DFT results

We ran PBEsol + Landauer transport on Ti substituting for Si at the asymmetric 82° grain boundary (-1 3 -2)/(-1 0 1) in C54 TiSi2 (lowest arrangement found, 9.93 antisite atoms per nm², with a the shortest axis and c the longest) (remark: the same calculation in r2SCAN missed its lab check on pure metals' clean boundaries; includes any change in the boundary's own structure; a lower structure may exist; may depend on the cell's size) and found that its added area-specific resistance vs. the undoped boundary is 1.34 fΩ m².
When the nitrogen–vacancy complex (NC–VC) in 4H-SiC (4H polytype, charge 0, spin 1/2, on the hexagonal site of C and the quasi-cubic site of C, about Cs symmetry, nucleus: C with 4 Si at 1.87 to 2.01 Å, 3.43 Å from the atom with the most spin, mean of 2 alike) is calculated with r2SCAN on HSE06 geometries (remark: in a test radical the isotropic part was over 25% off the all-electron value), the A_iso(¹³C) is 38.7 MHz and the b(¹³C) (where A∥ = a + 2b) is 4.60 MHz.
We ran LAK on r2SCAN geometries on an O atom (neighbours Ga at 1.83 Å (which has 4 O), Zn at 1.90 Å (3 O), In at 2.08 Å (6 O); 2.93 Å from the defect) at an O vacancy (charge 0; the missing O was bonded to 2 Ga and 2 Zn; nearest metals Ga at 1.5 Å, Ga at 1.6 Å, Zn at 2.5 Å, Zn at 3.3 Å and Zn at 3.6 Å) in amorphous InGaZnO4 of low density (5.24 g/cm³) (remark: such values missed their lab check; a learned potential made the glass) and found that its C_Q(¹⁷O) is 3.72 MHz and its electric-field-gradient (EFG) asymmetry η is 0.55.
We ran HISS on vacant O site near the boundary between non-crystalline SiO2 and non-crystalline InGaZnO4 (4.2 Å deep in a-InGaZnO4 from interface 1, bonded to 1 Ga and 2 In, for EF at the valence band edge of a-InGaZnO4 and O2 molecules as the reservoir) (remark: one site in one model; not checked against measurements) and found that its defect formation energy E_f for q = +1 is 0.71 eV.